At the HSE06 hybrid DFT level, a (101)-oriented surface of Rh5Ni4 in I4/mmm (6.6 Å thick layer) shows a density of states within about 0.2 eV of the Fermi level of 0.394 states/eV per atom, a spin polarisation near the Fermi level of -29.55 % and a largest spin moment on one atom of 1.272 μB.
According to HSE06 hybrid DFT, MnNi5 in Cmmm has a net magnetic moment of 1.29 μB/atom.
At the MACE-MPA-0 (machine-learned potential) level, a (100)-oriented surface of Ba2CuGe2O7 in P-421m (4.2 Å thick layer) shows a surface energy of 0.74 J/m2.
According to r2SCAN meta-GGA, cadmium germanium diphosphide chalcopyrite has a median energy of the optical transitions of 4.071 eV.
According to DFT (PBEsol), a (001)-oriented surface of Sr2Pd in Pnma (14.5 Å thick layer) has a surface energy of 0.48 J/m2.
According to WC, a (001)-oriented surface of Mn4CuS8 in F-43m (9.2 Å thick layer) (remark: not the ground state) has a work function of 5.34 eV.
According to DFT (PBEsol), a (11-20)-oriented surface of Al2B3P4As in R3m (3.5 Å thick layer) has an ionization energy of 5.35 eV.
According to MS0, Li substituting for Mg (site 1 of 3) in Mg3ZnO4 in Cm (1 in 12) has a net spin moment of the cell of 0.999 μB and a largest spin moment on one atom of 0.171 μB.
At the HSE06 hybrid DFT level, a neutral O interstitial in YNi3Zn2 in Cmmm (36-atom cell) shows a density of states within about 0.4 eV of the Fermi level of 0.415 states/eV per atom.
At the HLE16 level, In2MnZr2Se6 in C2/m shows a net magnetic moment of 0.45 μB/atom.
At the B3LYP level, antimony substituting for germanium in potassium germanium trichloride in P21/m (1-in-6 replacement) shows a calculated gap between filled and empty levels of 1.787 eV, a net spin moment of the cell of 1 μB and a largest spin moment on one atom of 0.267 μB.
According to AM05, tin substituting for aluminum (site 2 of 5) in RuPt2Ni2Al5 in P4mm (4% Sn-doped) has a density of states within about 0.4 eV of the Fermi level of 0.379 states/eV per atom.
According to r2SCAN meta-GGA, a (100)-oriented surface of Pd2AuGa2 in P4/mbm (10.7 Å thick layer) (remark: doubtful) has a density of states within about 0.2 eV of the Fermi level of 0.435 states/eV per atom.
At the r2SCAN meta-GGA level, Ge substituting for Bi (next to 2 S and 4 Te) in a sheet of Bi2Sb4S4Te5 (1 in 4) (remark: doubtful) shows an electron affinity of 5.13 eV.
At the HSE06 hybrid DFT level, the (010) surface of RbHg2InTe4 in I222 (8.8 Å film) shows a surface energy of 0.07 J/m2.
At the AM05 level, indium substituting for zinc in Ba3Sr3AgZn2 in P31m (1-in-6 replacement) (remark: doubtful: it includes the strain energy of another functional's geometry) shows a substitution energy of -1.04 eV.
According to CHGNet 0.3.0 (machine-learned potential), Y5Ir2 in C2/c has a volume of 26.3 Å³/atom.
According to HSE06 hybrid DFT, a (101)-oriented surface of MoPt in P4/mmm (4.5 Å thick layer) (remark: doubtful: it includes the strain energy of another functional's geometry) has a surface energy of 2.30 J/m2.
At the DFT (PBEsol) level, SrNi4O8 in R-3m (remark: doubtful: the moment doesn't fit the electron count, so bands are partly filled on this k-mesh) shows a density of states within about 0.4 eV of the Fermi level of 0.646 states/eV per atom, a spin polarisation near the Fermi level of 45.57 % and a largest spin moment on one atom of 0.990 μB.
At the HSE06 hybrid DFT level, Pb2UCoO6 in Fm-3m (remark: doubtful) shows a calculated band gap of 0.00 eV.
According to DFT (PBEsol), a neutral vacancy on the oxygen sublattice (site 1 of 5) in Y6TaNbO14 in C2/m (44-atom cell, μi = μi(pure element)) has a formation energy of 5.63 eV.
According to HSE06 hybrid DFT, a neutral vacancy on the selenium sublattice (3-fold site) in a sheet of Bi2SSe2 (supercell of 35 atoms) (remark: doubtful) has an electron affinity of 5.04 eV.
At the DFT (PBEsol) level, aluminum substituting for nickel in ZrNi3S3 in R-3 (1-in-12 replacement) shows a lattice constant a of 6.280 Å, a lattice constant c of 17.98 Å, a mean distance from the doped site to its 4 nearest neighbours of 2.269 Å and a change in volume per atom of 1.399 %.
At the WC level, a neutral vacancy on the bromine sublattice in KHBr2 in P63/mmc (supercell of 32 atoms) shows a net spin moment of the cell of 1 μB and a largest spin moment on one atom of 0.694 μB.